First-principles data

Sr<sub>2</sub>AgGe in P2<sub>1</sub>/m
functional: r²SCAN
colour CIELAB (L*): 75
colour CIELAB (a*): 3
colour CIELAB (b*): 6
colour CIELAB (C*): 7

SrPdBN in P4/nmm
functional: r²SCAN
shear modulus: 57.2 GPa
Young's modulus: 146 GPa
Poisson ratio: 0.28
density: 6.13 g/cm³
hydrostatic bulk modulus: 110 GPa
universal anisotropy index: 0.34

Ag<sub>3</sub>AuSe<sub>2</sub> in R32
functional: r²SCAN with spin–orbit coupling
valence spin splitting: 170 meV
conduction spin splitting: 22 meV
conduction spin splitting coefficient α: 0.36 eV Å

La<sub>4</sub>PtAu<sub>3</sub> in Pmm2
functional: r²SCAN
plasma frequency: 4.11 eV
rms Fermi velocity: 4.58 ×10⁵ m/s
resistivity times mean free path: 14.2 ×10⁻¹⁶ Ω m²
lowest plasma frequency: 3.78 eV
highest plasma frequency: 4.41 eV
resistivity times mean free path along best axis: 13.1 ×10⁻¹⁶ Ω m²

YScPdGa in Amm2
functional: r²SCAN
nearest neighbours (Pd–Ga): 2.74 Å
nearest neighbours (Sc–Pd): 2.86 Å
nearest neighbours (Y–Pd): 2.94 Å

nickel bismuthide in Cmcm
functional: r²SCAN
wavelength (dip in reflectance): 440 nm
reflectance (dip in reflectance): 53 %

TiTaSi<sub>2</sub>P<sub>2</sub> in P4mm
functional: r²SCAN
volume: 14.9 Å³/atom

Mg<sub>3</sub>TaRh<sub>4</sub> in Pmmm
functional: r²SCAN
volume: 15.1 Å³/atom

Y3GeS2 in P-3m1
functional: r²SCAN
mean Bader basin volume (Y): 15.7 Å³
mean Bader basin volume (Ge): 32.6 Å³
mean Bader basin volume (S): 28.7 Å³

Ca<sub>2</sub>Pt<sub>2</sub>ZnIn<sub>3</sub> in Cm
functional: r²SCAN
wavelength (dip in reflectance): 530 nm
reflectance (dip in reflectance): 48 %

Rb<sub>2</sub>NaInI<sub>4</sub> in P2/m
functional: r²SCAN+rVV10
energy of formation: -1.31 eV/atom

YFe<sub>2</sub>Al in Pmma
functional: r²SCAN
states at the Fermi level: 0.49 per eV per atom

LaPt<sub>2</sub>Zn<sub>5</sub> in Immm
functional: r²SCAN
states at the Fermi level: 0.41 per eV per atom

CaCu6Au6 in Immm
functional: r²SCAN
interband ε2 (0.5 eV): 121
interband ε2 (0.75 eV): 66
interband ε2 (1 eV): 36
interband ε2 (1.25 eV): 19
interband ε2 (1.5 eV): 12
interband ε2 (2 eV): 9.7

HfMoAl<sub>6</sub> in P4/mmm
functional: r²SCAN
plasma frequency: 2.54 eV
rms Fermi velocity: 3.55 ×10⁵ m/s
resistivity times mean free path: 30.4 ×10⁻¹⁶ Ω m²
lowest plasma frequency: 2.32 eV
highest plasma frequency: 2.64 eV
resistivity times mean free path along best axis: 28.0 ×10⁻¹⁶ Ω m²

BaRuIn3 in Pm-3m
functional: r²SCAN
net moment: 0.11 μB/atom